Simulation summary

According to HSE06, a Ge vacancy near the SiO₂/strained Si₀.₇₅Ge₀.₂₅(110) interface (in-plane lattice parameter of Si) (distance into Si₀.₇₅Ge₀.₂₅ from interface 1: 2.9 Å, first coordination shell of 1 Ge and 3 Si) (remark: one site in one model; one charge is only metastable; a nearby site is lower; a lower state of another sort isn't counted; not converged with the cell's size; this method missed its lab check) has a transition level above valence band of Si0.75Ge0.25 (+1/0) of -0.24 eV, a transition level below conduction band of Si0.75Ge0.25 (+1/0) of 1.14 eV, a transition level above valence band of amorphous SiO2 (+1/0) of 3.57 eV and a transition level below conduction band of amorphous SiO2 (+1/0) of 3.90 eV.